First-principles data

r²SCAN+U shifted to the HSE06 gap predicts that NaCrF₆ (Pnma, No. 62) has an onset of direct absorption at 1 per μm of 2.98 eV, a calculated onset above band gap of 0.08 eV, an onset of direct absorption at 10 per μm of 4.47 eV, a direct absorption at 589 nm of 0.00 per μm and an efficiency of an ideal solar cell 0.5 μm thick by direct absorption of 2.5 %.
r²SCAN shifted to the HSE06 gap predicts that Li₅NIBr (Imm2, No. 44) has an onset of direct absorption at 1 per μm of 3.60 eV, a calculated onset above band gap of 0.22 eV, an onset of direct absorption at 10 per μm of 4.04 eV, a direct absorption at 589 nm of 0.00 per μm and an efficiency of an ideal solar cell 0.5 μm thick by direct absorption of 0.8 %.
r²SCAN shifted to the HSE06 gap predicts that TlZn₄Sb₃O₁₂ (R3, No. 146) has an onset of direct absorption at 1 per μm of 3.99 eV, a calculated onset above band gap of 0.69 eV, an onset of direct absorption at 10 per μm of 3.99 eV, a direct absorption at 589 nm of 0.00 per μm and an efficiency of an ideal solar cell 0.5 μm thick by direct absorption of 0.0 %.
r²SCAN shifted to the HSE06 gap predicts that Li₁₄P₂O₃N₆ (P-3, No. 147) has an onset of direct absorption at 1 per μm of 5.34 eV, a calculated onset above band gap of 0.15 eV, an onset of direct absorption at 10 per μm of 5.60 eV, a direct absorption at 589 nm of 0.00 per μm and an efficiency of an ideal solar cell 0.5 μm thick by direct absorption of 0.0 %.
r²SCAN shifted to the HSE06 gap + SOC gives Bi₆O₅F₈ (P1, No. 1) an onset of direct absorption at 1 per μm of 3.94 eV, a calculated onset above band gap of 0.31 eV, an onset of direct absorption at 10 per μm of 4.55 eV, a direct absorption at 589 nm of 0.00 per μm and an efficiency of an ideal solar cell 0.5 μm thick by direct absorption of 0.1 %.
r²SCAN shifted to the HSE06 gap predicts that Sm₃CuSiS₇ (P6₃, No. 173) (remark: 4f levels left out) has an onset of direct absorption at 1 per μm of 3.01 eV, a calculated onset above band gap of 0.44 eV, an onset of direct absorption at 10 per μm of 3.60 eV, a direct absorption at 589 nm of 0.00 per μm and an efficiency of an ideal solar cell 0.5 μm thick by direct absorption of 4.2 %.
r²SCAN shifted to the HSE06 gap gives CaSn₂O₅ (Cmcm, No. 63) an onset of direct absorption at 1 per μm of 3.94 eV, a calculated onset above band gap of 0.70 eV, an onset of direct absorption at 10 per μm of 4.52 eV, a direct absorption at 589 nm of 0.00 per μm and an efficiency of an ideal solar cell 0.5 μm thick by direct absorption of 0.4 %.
r²SCAN+rVV10 shifted to the HSE06 gap gives C₁₈H₁₇BrO₂S (P-1, No. 2) an onset of direct absorption at 1 per μm of 4.57 eV, a calculated onset above band gap of 0.02 eV, an onset of direct absorption at 10 per μm of 4.59 eV, a direct absorption at 589 nm of 0.00 per μm and an efficiency of an ideal solar cell 0.5 μm thick by direct absorption of 0.0 %.